[DFT (LDA)] CdMg3Se2STe (space group Cm, #8) (remark: doubtful): directionally averaged hole effective mass (harmonic mean) = 0.398 m₀
[r²SCAN+rVV10] LiIrBiAsO6 (space group R3, #146): directionally averaged hole effective mass (harmonic mean) = 4.369 m₀
[MS1] FrInTe2 (space group P63/mmc, #194): directionally averaged hole effective mass (harmonic mean) = 0.494 m₀
[DFT-PBEsol] ordered Hg0.2Zn0.8S (space group I-4, #82): directionally averaged hole effective mass (harmonic mean) = 0.310 m₀, G_VRH = 30.03 GPa, Hill Young's modulus EH = 79.46 GPa, c11 = 107.1 GPa, c12 = 53.94 GPa
[MGGAC] In3P2As (space group Imm2): directionally averaged hole effective mass (harmonic mean) = 0.211 m₀
[DFT-r2SCAN] CdHgZn6Se8 (space group P3m1, #156): directionally averaged hole effective mass (harmonic mean) = 0.333 m₀
[rVV10] sodium hexabromoplatinate (space group R-3, #148) (remark: doubtful): directionally averaged hole effective mass (harmonic mean) = 3.437 m₀
[DFT-HSE06] HfTi2SnC4 (space group P3m1, #156) (remark: doubtful): directionally averaged hole effective mass (harmonic mean) = 0.731 m₀